DFT results

At the PBEsol level, Sr4B2O6BrCl (P3m1) (on the lattice of Ba4B2O6BrCl) shows a total (electronic + ionic) dielectric constant of 15.
According to PBEsol, ZnAl2O4 spinel (Fd-3m) (-3% biaxial strain in the (110) plane, other dimensions held) has a total (electronic + ionic) dielectric constant of 8. Experimentally, unstrained ZnAl2O4 (Fd-3m) has a static permittivity of 8.5 (ceramic, at 12.3 GHz).
At the r2SCAN level, wolframite-type magnesium tungstate (sheared by +1.12% between the [100] and [010] axes) shows a total (electronic + ionic) dielectric constant of 13. In experiments on unstrained MgWO4 (P2/c), the static permittivity is 18 (298 K, component eps11, 5-500 kHz).
According to PBEsol, HgZn₃S₂Se₂ (C2, monoclinic) (remark: doubtful) has a total (electronic + ionic) dielectric constant of 12.